{"compound": "cubic TiVMoCo", "space_group": "F4̄3m", "method": "r²SCAN", "formation energy [eV/atom]": -0.17}
{"compound": "SrPtAs", "space_group": "I41md", "method": "PBEsol", "formation energy [eV/atom]": -1.02}
{"compound": "Lu₃Al₅O₁₂ garnet", "method": "PBEsol", "formation energy [eV/atom]": -3.32}
{"compound": "monoclinic La₃Al₄Ge₂", "space_group": "C2/m", "method": "HSE06", "remark": "doubtful: it includes the strain energy of another functional's geometry", "formation energy [eV/atom]": -0.74}